Calculated properties

At the PBEsol on HSE06 geometries level, a ruthenium atom occupying a silicon lattice site in 4H-silicon carbide (4H polytype, charge +1, spin 1/2, on the hexagonal site of Si, about C1 symmetry, nucleus: Ru with 4 C at 1.95 to 1.97 Å, part of the defect and with the most spin) (remark: sensitive to the k-mesh) shows a spin density integrated over the atom's Voronoi cell of 0.565 electrons.
At the DFT (r2SCAN) level, a bismuth atom occupying a scandium lattice site in cubic scandium(III) oxide (Wyckoff 8a site, 6-fold coordinated by O, mean neighbour distance 2.12 Å) shows a r_min(Bi–O), charge state q = +2 of 2.09 Å and a displacement of Bi from the lattice site in charge state +2 of 0.01 Å.
According to HSE06-D3(BJ)//r2SCAN+rVV10, the reaction Al(acac)2* + F* + Hacac(g) → Al(acac)3* + HF(g) at a top Al atom (originally bonded to 6 F) on 6-fold site of α-AlF3(01-12) (1.92 nm² surface cell) (remark: not checked against measurements; a state may be metastable; crowded by its periodic images) has a ΔE of ligand uptake of 0.68 eV.
According to r2SCAN+rVV10, the reaction N2H4 → NHNH2* + H* (dissociative adsorption) on uncovered Ge(100)-p(2×2) with buckled surface dimers (1.28 nm² surface cell) has a H–Ge distance for the bond formed in the reaction, in the product of 1.54 Å and a N–Ge distance for the bond formed in the reaction, in the product of 1.87 Å.
According to r2SCAN+rVV10, Mo adatom at a close-packed Al(100) step (remark: this method missed its lab check on barriers; a lower site may have been missed; the adatom is metastable, as it's lower once it enters or rearranges the surface; it may sink or react before it hops; functionals disagree on its spin) has a step-descent barrier by hopping, from the upper step edge of 1.505 eV and an E_a for step descent by exchange (initial state at the upper step edge) of 0.053 eV.
At the r2SCAN on HSE06 geometries level, the yttrium-carbon pair (Y_Hf–C_O) in baddeleyite-type hafnium dioxide (charge +2, spin 1/2, on the O site with 3 Hf at a mean 2.08 Å, about C1 symmetry, nucleus: Y with 6 O at 2.14 to 2.29 Å and 1 C at 2.66 Å, part of the defect, 2.66 Å from the atom with the most spin) (remark: the isotropic part lacks core polarization) shows an A_iso(⁸⁹Y) of 1.96 MHz and an Y-89 axial HFCC b (A∥ = a_iso + 2b) of -0.25 MHz.
According to rev-vdW-DF2, Ru(PF3) adsorbate on RuSi(110) in the CsCl structure, terminated by both Ru and Si, carrying 14.4 preadsorbed Si per nm² (surface cell area 0.97 nm²) (remark: an adsorbed state may be short-lived) has a net QTAIM charge on the adsorbate of -0.68 e, a ΔWF on adsorption of 0.43 eV and a maximum harmonic vibrational wavenumber of the adsorbate of 820 cm⁻¹.
According to r2SCAN+rVV10//rev-vdW-DF2, dissociation of adsorbed BH2OC(CH3)(CHC(CH3)(O)) into acac* and BH2* on Ru(10-11) (acac: acetylacetonate) (remark: the same calculation in rev-vdW-DF2 missed its lab check; a lower, chelated state may have been missed) has an activation energy (E_a) relative to the adsorbed reactant state of 0.79 eV.
According to DFT-PBEsol, randomly placed Ag atoms on Rh sites in Rh in Fm-3m (5.8 per 100 lattice sites) has a crystallographic density D_x of 12.6 g/cm³ and a (V − V_perfect)/V_perfect at equal number of lattice sites (uncertainty ≥ 0.5 pp) of 1.2 %.
According to RPBE ΔSCF on r2SCAN+rVV10 geometries, a Si atom (bonded to 2 C and 2 Cl) of intact adsorbed SiMe2Cl2 on Ir(111), with a quarter layer of O in fcc hollows (2×2) (coverage 0.98 per nm²) (remark: not checked against measurements; at best metastable, as a reacted form is lower) has a core-level Si 2p3/2 binding-energy shift (relative to Si bonded to 2 C and 2 Cl in gaseous SiMe2Cl2, after adding the adsorbate-free surface's work function) of -0.80 eV.
According to LAK on r2SCAN geometries, an O atom (neighbours Ga at 1.81 Å (which has 3 O), Zn at 1.93 Å (4 O), Zn at 1.98 Å (4 O); 2.87 Å from the defect) at an O vacancy holding one H (charge +1; as H on metal; the missing O was bonded to 1 Ga and 3 Zn; nearest metals Zn at 1.9 Å, Ga at 2.0 Å, Zn at 2.0 Å, Zn at 2.4 Å and Zn at 3.1 Å) in amorphous Ga-Zn oxide (Ga:Zn = 1:5) (remark: such values missed their lab check; a learned potential made the glass) has a ¹⁷O C_Q of 4.75 MHz and a η (EFG) of 0.13.
According to HISS, O interstitial defect in amorphous Ga2O3 (site where it relaxes to a peroxide ion at charge 0, O bonded to Ga (2.14, 2.16 Å) and its partner O to Ga (1.84 Å)) (remark: a learned potential made the glass; not checked against measurements, and a related check on crystals missed; a single hole may be bound too weakly; one site in one model; a lower form of another sort isn't counted) has a charge-state transition level (-/2-) referenced to the VBM of 1.68 eV.
According to r2SCAN+rVV10, the reaction Al* + 3 F* + 3 CH3COOH(g) → Al vacancy + Al(CH3COO)3(g) + 3 HF(g) at a top Al atom (originally bonded to 3 F and 3 O) on fluorinated α-Al2O3(0001), with 10.2 F per nm² (in a rebuilt form of the surface, 1.37 nm² cell) (remark: this method missed its lab check on which materials etch; the surface has many rebuilt forms, and lower ones may exist) has an overall energy of reaction per atom etched of 4.36 eV.
At the r2SCAN+rVV10 level, polar orthorhombic HfO2 (space group Pca2_1) with 6.25% of the cations replaced by Sc and 6.25% by V (fully relaxed, one Hf28Sc2V2O64 special quasirandom structure (SQS), single-domain, x_1 along the long axis and x_3 along P, with P referenced to fluorite) (remark: not checked against measurements) shows a piezoelectric constant e33 of -2.47 C/m², a piezoelectric constant e31 of -4.16 C/m², a piezoelectric constant e32 of -2.79 C/m², a piezoelectric constant e15 of -0.50 C/m² and a piezoelectric constant e24 of 0.59 C/m².
At the LDA on PBEsol geometries level, a random distribution of Zn on the Ta sublattice of tantalum metal (Ta) in Im-3m (12.0 defects per 100 lattice sites) shows a DOS at E_F of 1.0 states/(eV atom).
At the PBEsol on HSE06 geometries level, a technetium atom occupying a gallium lattice site in cubic gallium(III) phosphide (charge -1, spin 1/2, about C3v symmetry, nucleus: P with 1 Tc at 2.33 Å and 3 Ga at 2.34 Å, 2.33 Å from the atom with the most spin) (remark: the isotropic part lacks core polarization; in a test radical the isotropic part was over 25% off the all-electron value) shows an isotropic ³¹P hyperfine coupling constant of 35.3 MHz and a ³¹P dipolar HFC A_dip (A∥ = A_iso + 2A_dip) of 18.3 MHz.
At the HSE06 on r2SCAN geometries level, an O atom (neighbours Ga at 1.85 Å (which has 4 O), Ga at 1.92 Å (4 O), In at 2.10 Å (6 O); 2.37 Å from the defect) at interstitial H (charge -1; as H on metal; nearest metals Ga at 1.7 Å, Zn at 1.8 Å, Zn at 2.3 Å, Ga at 2.4 Å and Ga at 3.5 Å) in amorphous multicomponent oxide with In, Ga and Zn cations in a mole ratio of 1:1:2 (remark: such values missed their lab check; a learned potential made the glass; usually not the lowest form at this charge) shows a ¹⁷O C_Q of 5.49 MHz and a η (EFG) of 0.39.
According to rev-vdW-DF2, the band of the Si-C stretch of CH3 bonded to Si (one mode per cell) at the reacting site after the step Ga(CH3)3(g) → Ga(CH3)2* + CH3* (at two bonded surface atoms (bare Si and bare Si)) on otherwise H-passivated (110) surface of Si (cell area 1.3 nm²) (remark: not checked against measurements; the product may have lower forms) has an out-of-plane IR intensity per cell of 0.6 km/mol.
At the DFT (r2SCAN) level, an O atom (bonded to 1 In and 2 Ga; 2.96 Å from the defect) at interstitial H (charge -1; as a hydroxyl; nearest metals Ga at 2.6 Å, Ga at 2.6 Å, In at 2.6 Å, Ga at 2.6 Å and In at 2.7 Å) in amorphous In-Ga-Zn oxide (In:Ga:Zn = 3:2:1) (remark: not checked against measurements; a learned potential made the glass; it may ionize in a larger cell; metals trap two of the electrons, and in HSE06 such forms are almost never as stable as charge +1; without the cell's charged background, about 0.2 eV higher per unit of positive charge; with the core hole its sign may differ) shows an initial-state O 1s core-level shift (CLS) from the mean O binding energy in the defect-free film of -0.03 eV and an initial-state O 1s core-level binding energy shift relative to the same atom in the defect-free structure of -0.12 eV.
At the G₀W₀@r2SCAN + r2SCAN relaxation energies level, hydrogen at an interstitial site in ordered Mg0.25Zn0.75Se in P-43m (ordered alloy) (remark: a lower state may be missing; the host's gap may be too narrow; not converged with the cell's size; not checked against measurements) shows a charge-state transition level (+/-) referenced to the VBM of 1.99 eV.
According to binary-encounter-Bethe (BEB) theory on G0W0 levels//ωB97X-D3(BJ), gaseous IrOF4 (name: tetrafluorooxoiridium) (remark: not checked against measurements) has an electron-impact ionization rate constant (Maxwellian EEDF, T_e = 2 eV) of 4.4e-17 m³/s, an electron-impact ionization rate constant (Maxwellian EEDF, T_e = 3 eV) of 6.2e-16 m³/s, an electron-impact ionization rate constant (Maxwellian EEDF, T_e = 5 eV) of 6.3e-15 m³/s and an electron-impact ionization rate constant (Maxwellian EEDF, T_e = 10 eV) of 4.7e-14 m³/s.
At the PBEsol on rescaled r2SCAN geometries level, a free-standing 2.03 nm diameter [110] nanowire of Al3Sc in Pm-3m (110 atoms per repeat, as Al82Sc28) (remark: not checked against measurements) shows an excess energy with respect to bulk at 0 K with metallic scandium as the reference for surplus atoms of 0.323 eV atom⁻¹ and a surface energy per nominal area at 0 K (excess atoms referenced to Sc metal) of 1.55 J/m^2.
At the hybrid DFT (HSE06) level, interstitial H near the interface of SiO2 on Si0.5Ge0.5(001) strained to Si (0.9 Å into the amorphous SiO2 from interface 2, bonded to 1 O at charge +1, bonded to 1 Si at charge -1) (remark: one site in one model; its rebonding leaves an atom further out short of a bond; this method missed its lab check) shows an isotropic 29Si hyperfine splitting constant of the atom bearing the most spin density, in the 0 charge state of -242.3 MHz.
At the LAK on r2SCAN geometries level, a Zn atom (bonded to 4 O; 3.05 Å from the defect) at an O vacancy holding one H (charge +1; as H on metal; the missing O was bonded to 2 In and 2 Zn; nearest metals Zn at 1.7 Å, In at 2.0 Å, In at 2.6 Å, Zn at 2.8 Å and Zn at 3.0 Å) in amorphous multicomponent oxide with In, Ga and Zn cations in a mole ratio of 5:1:6 (remark: such values missed their lab check; a learned potential made the glass) shows a QCC C_Q for Zn-67 of 13.7 MHz.